{"formula": "Au1 Nb5 Pt4", "sg": "P4/mmm", "xc": "r2SCAN meta-GGA", "Fermi-level DOS projected onto Nb 4d orbitals (per eV per Nb atom)": 0.74, "Fermi-level DOS projected onto Pt 5d orbitals (per eV per Pt atom)": 0.32, "Fermi-level DOS projected onto Au 5d orbitals (per eV per Au atom)": 0.16}
{"formula": "TlIr(SO4)2", "sg": "P-3", "xc": "HSE06 hybrid DFT", "theoretical lowest direct bandgap [eV]": 4.35, "theoretical band gap including spin-orbit coupling [eV]": 4.24, "theoretical smallest direct gap including spin–orbit coupling (SOC) [eV]": 4.24}
{"formula": "Cr2 Ho1 Si2", "sg": "I4/mmm", "xc": "r2SCAN meta-GGA", "CIE L*": 77, "colour parameter a*": 3, "CIE b*": 9, "CIELAB chroma C*": 10}
{"formula": "Co1 O6 Pb2 W1", "sg": "C2/m", "xc": "r²SCAN+U", "ΔE to next VB (same spin) [eV]": 0.13}
{"formula": "Ba4Cu3Ag", "sg": "Pmm2", "xc": "r2SCAN meta-GGA", "average Bader charge of Ba [e]": 1.01, "average Bader charge of Cu [e]": -0.98, "average Bader charge of Ag [e]": -1.12}
{"formula": "Na2Bi5AuO11", "sg": "P4/mbm", "xc": "HSE06 hybrid DFT", "theoretical E_gap [eV]": 1.97}
{"formula": "Cu1 Ga1 Ta4", "sg": "I422", "xc": "r2SCAN meta-GGA", "elastic stiffness C11 [GPa]": 326, "elastic stiffness C12 [GPa]": 162, "elastic stiffness C13 [GPa]": 133, "elastic stiffness C33 [GPa]": 378, "elastic stiffness C44 [GPa]": 129, "elastic stiffness C66 [GPa]": 126}
{"formula": "HgC4N2H4Br2", "sg": "C2/m", "xc": "r²SCAN+rVV10", "CBM effective mass [m_0]": 1.80}